Calculated properties

Q: What does PBE0-D3(BJ)//ωB97X-D3(BJ) give for the gas-phase ligand-exchange reaction Co(acac)2 + SiH2I2 → Co(acac)I + SiH2IOC(CH3)(CHC(CH3)(O)) (acac: acetylacetonate) (remark: not checked against measurements)?
A: The reaction enthalpy at 298 K is 22.7 kJ/mol.

Task: estimate the r²SCAN+rVV10 result for the etch step (*Ge)(*GeF)(*Si)SiF + F2(g) → (*GeF)(*Si)SiF2 + *GeF (F2 breaking the Si-Ge back bond) on Si0.5Ge0.5(100)(2×1) with two F per dimer (one on each atom) (scission of the 2.39 Å bond at the Si center initially coordinated by one F (1.59 Å), one Si (2.35 Å) and two Ge (2.39, 2.47 Å), 1.22 nm² cell) (remark: not checked against measurements; one random arrangement of the alloy).
Answer: reaction energy (from the separated reactants to the product) -6.61 eV

Task: estimate the DD-RSH-CAM result for Ge on Te's site in rhombohedral Bi2Te3 in R-3m (on the 6c site with 3 Bi + 2 Te neighbours at a mean 3.36 Å) (remark: spin-orbit coupling matters here, and is left out; may be too deep; this method missed its lab check).
Answer: transition level above valence band (-1/-2) 0.24 eV and transition level below conduction band (-1/-2) 0.46 eV

Q: What does r²SCAN+rVV10 give for the F adatom on freestanding monolayer 2H-WS2 under 2% biaxial tensile strain (remark: such values missed their lab check)?
A: The transition level above valence band (+1/0) is 0.30 eV, the transition level below conduction band (+1/0) is 1.17 eV, the transition level relative to the vacuum level (+1/0) is -5.51 eV, the transition level above valence band (0/-1) is 0.90 eV, the transition level below conduction band (0/-1) is 0.57 eV and the transition level relative to the vacuum level (0/-1) is -4.91 eV.

Q: What does transition-state theory on ωB97M-V//r²SCAN+rVV10 give for the reaction H* + H* → H2(g) (recombinative desorption) at two bonded surface atoms (In-H and Sb-H) on otherwise clean InSb(110) (1.80 nm² cell) (remark: r2SCAN+rVV10 missed its lab check on barriers)?
A: The log10 of the rate constant of crossing the barrier in s⁻¹ (300 °C) is 0.7, the log10 of the rate constant of crossing the barrier in s⁻¹ (400 °C) is 2.5 and the log10 of the rate constant of crossing the barrier in s⁻¹ (500 °C) is 3.9.

Q: What does r²SCAN on HSE06 geometries give for Ge on Si's site next to interstitial Cu in alpha-quartz SiO2 in P3221 (charge +2, spin 1/2, about C1 symmetry, nucleus: Cu with 4 O at 1.88 to 2.24 Å, part of the defect and with the most spin) (remark: not checked against measurements)?
A: The quadrupole coupling eQVzz/h of ⁶³Cu is -68.1 MHz.

Q: What does RPBE give for a single W adatom on one layer of pseudomorphic Ru on Cu(111) (remark: the same calculation in r2SCAN+rVV10 missed its lab check on metal adatoms; the adatom is metastable, as it's lower once it enters or rearranges the surface; the adatom is partly embedded, or the surface buckles under it; the added element's arrangement is assumed)?
A: The adsorption energy from the free atom (negative if bound) is -7.015 eV.

Task: estimate the r2SCAN result for wurtzite CdS (P63mc) with In on 2.78% of the Cd sites (5.5×10²⁰ cm⁻³) (periodic array of neutral dopants, at the undoped r2SCAN+rVV10 lattice, no spin-orbit coupling) (remark: not checked against measurements).
Answer: band velocity relative to the undoped band's (corrected for the array's band folding, at the Fermi surface) 0.96, spectral weight kept by the unfolded band (at the Fermi surface) 84 %, share of the band on In (at the Fermi surface) 13 % and share of the band on the replaced atom before doping (at the Fermi surface) 1.3 %